Experiment gives TbO2 (Fm-3m) an ordered moment of 6.25 μB (for Tb). LDA gives fluorite TbO2 [Fm-3m] (4f electrons in the valence) a spin moment of Tb of 6.21 μB.
Measurements on Tb (P63/mmc) find an ordered moment of 9.5 μB (hcp, for Tb, neutron diffraction). PBE+D3 gives hcp Tb [P63/mmc] (remark: 4f moments left out) a spin moment of Tb of 0.00 μB.